Calculated properties

Q: What does r2SCAN+rVV10 give for HBr/InP(110) (4.1 molecules nm⁻² adsorbed on the clean surface) (1.47 nm^2 surface supercell) (remark: from a provisional projection)?
A: The ICOHP_avg,before of retained P–In back bonds for surface P that ends up bonded to 1 added H is -4.80 eV and the ⟨ICOHP⟩ of intact P–In backbonds, after modification, surface P with 1 added H is -4.45 eV.

Q: What does r2SCAN+rVV10 give for initially clean bixbyite In2O3(111) after adsorption of 1.7 HBr/nm² (1.78 nm^2 surface supercell) (remark: from a provisional projection)?
A: The ICOHP_avg,before of retained O–In back bonds for surface O that ends up bonded to 1 added H is -4.13 eV and the ⟨ICOHP⟩ of intact O–In backbonds, after modification, surface O with 1 added H is -2.56 eV.